| Compound | Case | Method | net Bader charge of the adsorbate [e] | Change in vacuum level on adsorption [eV] |
|---|---|---|---|---|
| N2H4 adsorbed on Si(100)-(2×1), with one NH2 and one H on each dimer, and every NH2 on the same side of the row | coverage 0.85 per nm², intact | r²SCAN+rVV10 | 0.02 | -0.25 |